| Compound | Case | Method | Remark | Result |
|---|---|---|---|---|
| otherwise hydrogen-covered (110) surface of silicon | reaction Si2H5* + H* → SiH2* + SiH4(g) (elimination from an adsorbed fragment; the group's SiH3 leaves with the other site's H, and its Si atom bonds to that site) at two bonded surface atoms (Si-Si2H5 and Si-H), periodic cell with a 1.25 nm² cross section | HSE06-D3(BJ)//r2SCAN+rVV10 | not checked against measurements; a lower path may exist | activation energy 2.85 eV; reverse barrier from the adsorbed products 1.27 eV |
| a-SiO2 with a surface OH coverage of 4.1 per nm² | reaction OH* + BuPO3H2 → O2P(OH)Bu* + H2O (BuPO3H2 = butylphosphonic acid), lateral cell area: 1.45 nm² | HSE06-D3(BJ)//r2SCAN+rVV10 | r2SCAN+rVV10 missed its lab check on barriers; one patch of a glass that a learned potential made; the slab has a lower form | barrier height measured from the adsorbed state 1.06 eV; energy of the transition state with respect to the separated reactants -0.65 eV |